Formula  Space group  System  Method  Remark  Surface energy [J/m2]
RuCuAl2  P4/mmm  (110) surface, 8.6 Å film  DFT-LDA  doubtful: it includes the strain energy of another functional's geometry  2.1